Simulation summary

r²SCAN gives Ba2Li6In in P-3m1 (+3% [0001] uniaxial strain, lateral dimensions fixed) (remark: doubtful: the k-mesh, or the interpolation on it, may be too coarse) a density of states within about 0.2 eV of the Fermi level of 0.506 states/eV per atom. rev-vdW-DF2 gives ordered In2BiSe0.5S0.5 in I-4m2 (remark: doubtful: it includes the strain energy of another functional's geometry) an energy of formation of -0.23 eV/atom.